Simulation summary

compound; symmetry; method; electron mean free path λ (300 K) [nm]
TaTc; Pm-3m; phonons alone in PBEsol, at 300 K; 45.5
MoP; P-6m2; phonons alone in PBEsol, at 300 K; 11.2
La₂YBi₃Te₂; I4/mmm; phonons alone in PBEsol, at 300 K; 15.2
Li2IrPd; R-3m; phonons alone in PBEsol, at 300 K; 19.1